LuZn3Ga (space group I4mm) / r2SCAN / min. optical phonon freq.: 78 cm⁻¹ / maximum phonon frequency ω_max at the Gamma point (no NAC): 265 cm⁻¹ / vibrational frequency of Lu with all other atoms fixed: 76 cm⁻¹